## Tl3ScSe3(10-1) (P2_1/m)
r2SCAN+rVV10 results
surface energy: 0.3 J/m²

## L12 Cu3Au(221) (Pm-3m)
r2SCAN results
surface energy: 1.5 J/m²

## TiSBr (Pmmn), (001) surface
r2SCAN+rVV10 results
surface energy: 0.1 J/m²

## Nb8Fe(011) (Fmmm), no spin
r2SCAN results
surface energy: 2.5 J/m²